DFT results

We ran hybrid DFT (HSE06) on the Y(Hf)-Zr(Hf) complex in ferroelectric orthorhombic HfO2 (charge +1, spin 1, about C1 symmetry, nucleus: Hf with 7 O at 2.02 to 2.18 Å, 2.18 Å from the atom with the most spin) (remark: the electron may be partly the host's own; the isotropic part lacks core polarization) and found that its smallest-magnitude principal value of the ¹⁷⁷Hf hyperfine tensor is -13.9 MHz, its ¹⁷⁷Hf A-tensor eigenvalue of intermediate magnitude is -14.6 MHz and its hafnium-177 hyperfine interaction tensor eigenvalue farthest from zero is -15.3 MHz.